Simulation summary

DFT-PBEsol predicts that the (110) surface of Zn2SeTe in I-42d (10.4 Å film) has a calculated band-gap energy of 1.73 eV. Experimentally, bulk ZnSe0.5Te0.5 (alloy, F-43m) has a band gap of 2.3 eV. mBEEF gives a neutral As vacancy (site 1 of 2) in Ga₆P₃As₂Sb in #8 (relative to the pure elements, supercell of 36 atoms) (remark: doubtful: it includes the strain energy of another functional's geometry) a ΔEf of 2.99 eV. mBEEF predicts that the (10-11) surface of HfFe6Sn6 in P6/mmm (4.1 Å film) (remark: not the ground state) has a total magnetic moment per atom of 1.33 μB/atom. DFT-PBEsol gives the (11-20) surface of CaLa2Ir in R-3m (6.2 Å film) a mean distance to the closest neighbouring atom of 2.982 Å, a height difference between the highest and lowest nuclei in the film of 4.128 Å and a min. internuclear distance of 2.682 Å.